Crystal, System, Method, Remark, Result
the reaction SiH2I2* → SiHI2* + H* on Ru/Si-terminated CsCl-type RuSi(110) precovered with 6.2 CO per nm², 0.97 nm² cell, r2SCAN+rVV10//rev-vdW-DF2, not checked against measurements; it may split as it lands, ΔrE for separately adsorbed species -0.60 eV
reaction Ir(cod)(Cp)* → Ir(cyclo[CCH2CH2CHCHCH2CH2CH])(Cp)* + H* on Ir(111) precovered with 5.6 CO per nm², "1.61 nm² cell, cod: 1,5-cyclooctadiene", RPBE//rev-vdW-DF2, any barrier to entering the layer is left out, "Ea,app (from the gas-phase reactant) 2.50 eV"
HCHO* dissociation to HCO* + H* on PF3/Rh(111) with 3.0 PF3 species/nm², lateral cell area: 1.01 nm², optB88-vdW//rev-vdW-DF2, the same calculation in rev-vdW-DF2 missed its lab check on clean surfaces' barriers, "reaction barrier measured from the adsorbed reactant 0.24 eV; ETS − E(separately adsorbed products) 0.64 eV; change in transition-state energy from the clean surface, with both energies relative to the gas -0.03 eV"
P atom dissolved interstitially in amorphous TiSi, "largest-void insertion with ionic relaxation, mean of the per-site values", DFT-r2SCAN, this method missed its lab check; a learned potential made the glass; other atoms move most in some hops; single hops understate the barrier to diffusion, "smallest single-jump activation barrier 0.80 eV; dissolution energy at the saddle point of the lowest-barrier hop, relative to bulk P 0.41 eV"
β-Si3N4(0001) surface with 6.0 NH2 and 6.0 NH groups per nm², "O atom (in a molecule with no bond to the surface; bonded to C; one of 6 alike) of intact adsorbed dicobalt hexacarbonyl tert-butylacetylene, adsorbate coverage of 0.67 per nm²", r2SCAN+rVV10, -, O–C bond length 1.14 Å; height h above the top non-H atom of the adsorbate-free slab 2.8 Å
a-HfO2 on a-InGaZn4O7, Ga atom (bonded to 3 O at 1.86 to 1.92 Å and 1 N at 1.87 Å; bonded to the added N; 0.6 Å into the amorphous InGaZn4O7 from the interface) at an O vacancy with added N (charge -1; 0.9 Å into the amorphous InGaZn4O7 from the interface) in a stack, DFT-HSE06, one small model of the interface, ground-state IAO charge of Ga 0.83 e
c-In2O3, "Zn dopant on an In site adjacent to an Al dopant on an In site (Zn_In–Al_In), charge -1, on the In site with 6 O at 2.18 Å and the In site with 6 O at 2.13 to 2.23 Å, atom: Al with 6 O at 1.92 to 2.03 Å, part of the defect", r2SCAN ΔSCF, "such values missed their lab check, which had only other elements", "Al 2p XPS chemical shift vs. Al on the In site (q = 0) -0.51 eV; Al 2p BE shift due to initial-state effects, relative to the Al-on-In defect at q = 0 -0.51 eV; Al 2p XPS shift due to final-state effects (referenced to aluminum substituting for indium in the 0 charge state) 0.00 eV"
hydroxylated anatase TiO2(001) at a terminal OH coverage of 4.7 nm⁻², "C atom (bonded to 3 H and C) of intact adsorbed butanal, adsorbate coverage of 0.78 per nm²", r2SCAN ΔSCF on r2SCAN+rVV10 geometries, "not checked against measurements; the real surface's full reconstruction is left out; at best metastable, as a reacted form is lower; a bond of the surface opens", core-level C 1s binding-energy shift (relative to C bonded to 3 H and C in gaseous butanal) -0.28 eV; initial-state part of the C 1s shift (relative to C bonded to 3 H and C in gaseous butanal) 0.73 eV; final-state (screening) part of the C 1s shift (relative to C bonded to 3 H and C in gaseous butanal) -1.01 eV